Task: estimate the PET-OMat-S+D3(BJ) (machine-learned potential) result for CCl2Se4 in Pna21.
Answer: average volume per atom 24.9 Å³/atom